According to r2SCAN+rVV10, a loss peak (mostly the O-H stretch of OH bonded to Si) in the infrared difference spectrum (after less before, reacting groups only, field normal to the surface, 20 cm-1 line width) of the step O-SiMe3* + ZnEt2 → O-ZnEt* + SiMe3Et (earlier: SiMe3(NMe2) binds at O-H and loses NMe2 as HNMe2) on α-cristobalite SiO2(101) with 4.9 single silanols per nm² (1.6 nm² cell) (remark: such values missed their lab check in r2SCAN+rVV10; the product may have lower forms) has a band position (harmonic approximation) of 3783 cm^-1.